Computed values

formula, space group, case, theory, remark, result
Ca3BN3, P4/mmm, -, r2SCAN, -, "constant-volume specific heat (Cv, 298 K) 0.765 J g⁻¹ K⁻¹"
Hg2CdTe2Se, Cmc21, electrons, r2SCAN + spin-orbit coupling, "The undoped crystal's own electrons and holes change the coefficient by 10 μV/K or more up to 10¹⁸ per cm³ at 300 K, up to 10¹⁸ at 600 K and up to 10¹⁹ at 900 K, and the second set's often at heavier doping and lower temperature too. Those values hang on the gap, and on giving electrons and holes the same relaxation time. r2SCAN can close a real gap. HSE06 gives these bands a gap of 0.25 eV", Seebeck coefficient at 600 K and a carrier concentration of 1e+18 cm⁻³ -85 μV/K; Seebeck coefficient at 600 K and a carrier concentration of 1e+19 cm⁻³ -76 μV/K
cobalt nickel silicide (Co3NiSi8), Pm-3m, at 300 K, r2SCAN, -, median free path ℓ of the phonons that carry heat 34 nm; median vg of heat-carrying phonons 4.1 km/s; median τ of heat-carrying phonons 7.6 ps
tetragonal Ru2Si3, P-4c2, -, HSE06 + spin-orbit coupling, -, σ/τ at zero doping and T = 600 K 0.0011 ×10¹⁸ per Ω m s; σ/τ at zero doping and T = 900 K 0.033 ×10¹⁸ per Ω m s
BaH2TeO2F4, Pmn21, -, HSE06, -, high-frequency relative permittivity 2.60; refractive index 1.61; Δn 0.063; reflectance R (hν < Eg) 0.055; electronic polarisability 11.3 Å³ per formula unit
BaCa3Se4, P4/mmm, -, r2SCAN+rVV10, -, one-dimensional rms displacement of Ba atoms at 0 K 0.037 Å; one-dimensional rms displacement of Ca atoms at 0 K 0.055 Å; one-dimensional rms displacement of Se atoms at 0 K 0.046 Å
lead titanium oxide (Pb15TiO17), Pmm2, -, r2SCAN+rVV10 and r2SCAN, -, elastic constant C44 25.5 GPa; elastic constant C55 24.1 GPa; elastic constant C66 64.5 GPa
γ-MgAgSb, -, holes, HSE06 + spin-orbit coupling, -, Seebeck coefficient at room temperature and a carrier concentration of 1e+18 cm⁻³ -1 μV/K; Seebeck coefficient at room temperature and a carrier concentration of 1e+19 cm⁻³ -1 μV/K; Seebeck coefficient at room temperature and a carrier concentration of 1e+20 cm⁻³ 0 μV/K; Seebeck coefficient at room temperature and a carrier concentration of 1e+21 cm⁻³ 6 μV/K